{"formula": "CaCuAs", "sg": "P63/mmc", "case": "electron carriers", "xc": "HSE06+SOC", "Seebeck coefficient at 900 K and a carrier concentration of 1e+18 cm⁻³ [μV K⁻¹]": 104, "Seebeck coefficient at 900 K and a carrier concentration of 1e+19 cm⁻³ [μV K⁻¹]": -192, "Seebeck coefficient at 900 K and a carrier concentration of 1e+20 cm⁻³ [μV K⁻¹]": -374, "Seebeck coefficient at 900 K and a carrier concentration of 1e+21 cm⁻³ [μV K⁻¹]": -199}
{"formula": "BaCuScTe3", "sg": "Cmcm", "xc": "r2SCAN+rVV10 and r2SCAN", "strongest infrared line wavenumber [cm^-1]": 177, "highest infrared intensity among the vibrational modes [km/mol]": 575, "sum of IR intensities [km/mol]": 1850, "highest longitudinal-optic (LO) polar mode frequency [cm^-1]": 229}